Computed values

Compound & System & Method & Remark & Result \\
\hline
HfO$_{2}$(001) (monoclinic, fluorinated, bridging F: 7.6 nm⁻²) & surface O atom (bonded to H and 2 Hf; 0.1 Å below the adsorbate-free surface's top heavy atom) beside reacted hexafluoroacetylacetone (enol) (split into C5HF6O2 (on Hf) and H (on O)), coverage 0.95 per nm² & r2SCAN ΔSCF on r2SCAN+rVV10 geometries & its lab check passed, but had no case like this; one of several forms of this termination; the surface is metastable, as it has a lower form; other products may be lower & E$_{B}$(O 1s) (adsorbate-free surface E$_{vac}$ = 0, calibrated to one experimental line) 538.38 eV; binding energy offset of the oxygen 1s photoemission peak from the substrate's own peak 1.94 eV; initial-state contribution to the O 1s core-level shift relative to the substrate peak 0.82 eV; final-state relaxation term in BE(O 1s) − BE(substrate O 1s) 1.12 eV \\
a-Si$_{3}$N$_{4}$ terminated by F (4.3 nm⁻²) and NH (4.3 nm⁻²) & O atom (in CO; bonded to C) of reacted CO (inserted into a surface Si-N bond), coverage 0.86 per nm² & HSE06 ΔSCF on r2SCAN+rVV10 geometries & its lab check passed, but had no case like this; one small patch, and a learned potential made the glass; the surface is metastable, as it has a lower form; other products may be lower & E$_{B}$(O 1s) (adsorbate-free surface E$_{vac}$ = 0, calibrated to one experimental line) 535.90 eV \\
pristine (0001) facet of α-phase Al$_{2}$O$_{3}$ & surface O atom (bonded to 3 Al, and to Al of the adsorbate; 0.1 Å below the adsorbate-free surface's top heavy atom; one of 3 alike) beside intact adsorbed Al(NMe2)3, coverage 0.73 per nm² & PBEsol ΔSCF on r2SCAN+rVV10 geometries & its lab check passed, but had no case like this; partly dissociated, with a bond stretched by over 18% & E$_{B}$(O 1s) (adsorbate-free surface E$_{vac}$ = 0, calibrated to one experimental line) 536.17 eV; binding energy offset of the oxygen 1s photoemission peak from the substrate's own peak 0.71 eV \\
α-cristobalite SiO$_{2}$(101) surface with 4.9 single silanol groups per nm² & surface O atom (bonded to Si, and to Ga of the adsorbate; 0.3 Å below the adsorbate-free surface's top heavy atom) beside the adsorbed product of the step O-GaCl2* + H → O-GaCl* + HCl (earlier: GaCl3 monomer binds at O-H and loses Cl as HCl), coverage 0.61 per nm² & HSE06 ΔSCF on r2SCAN+rVV10 geometries & its lab check passed, but had no case like this; the product may have lower forms & E$_{B}$(O 1s) (adsorbate-free surface E$_{vac}$ = 0, calibrated to one experimental line) 536.72 eV; binding energy offset of the oxygen 1s photoemission peak from the substrate's own peak -1.23 eV \\